{"compound": "MgK2H4", "space_group": "I4/mmm, tetragonal", "method": "SCAN0", "calculated direct gap E_g,dir [eV]": 5.942}
{"compound": "copper aluminum sulfide", "space_group": "C2, monoclinic", "method": "HSE", "calculated direct gap E_g,dir [eV]": 3.360, "experiment": "CuAlS2 (chalcopyrite, I-42d): band gap 3.49 eV (direct)"}
{"compound": "magnesium sulphate", "space_group": "Pmn21, orthorhombic", "method": "GGA-PBEsol", "calculated direct gap E_g,dir [eV]": 5.822}
{"compound": "Ag2CdSiSe4", "space_group": "I-42m", "system": "-1% uniaxial strain along [001]", "method": "rMS-RPBEl", "calculated direct gap E_g,dir [eV]": 0.659}
{"compound": "Al4N3P", "space_group": "Pm", "system": "-1.5% biaxial strain in the (001) plane", "method": "vdW-DF-cx", "calculated direct gap E_g,dir [eV]": 0.489}
{"compound": "HfLu2O5", "space_group": "C2/c, monoclinic", "method": "AM05", "calculated direct gap E_g,dir [eV]": 4.548}
{"compound": "HgBeZn2S2Se2", "space_group": "P2", "system": "+4.5% shear strain between [001] and [010]", "method": "HSE", "calculated direct gap E_g,dir [eV]": 2.061, "strain-induced change in total energy [meV/atom]": 5.523, "shear stress σ_s [GPa]": 1.848}
{"compound": "Zn5CdS4Se2", "space_group": "P3m1, trigonal", "system": "at 0.5 GPa", "method": "WC", "calculated direct gap E_g,dir [eV]": 1.327}
{"compound": "ScAg5F8", "space_group": "C2/m, monoclinic", "method": "GGA-PBEsol", "calculated direct gap E_g,dir [eV]": 0.684}
{"compound": "ZnHg3CdS5", "space_group": "R3m, rhombohedral", "system": "at 2 GPa", "method": "HSE", "calculated direct gap E_g,dir [eV]": 0.972}
{"compound": "BiAgNa2", "space_group": "Cmcm, orthorhombic", "method": "DSH", "calculated direct gap E_g,dir [eV]": 0.933}
{"compound": "Zn2SrF6", "space_group": "P-31m, trigonal", "system": "-2% axial strain in the [1-100] direction", "method": "DD-RSH-CAM", "calculated direct gap E_g,dir [eV]": 11.91}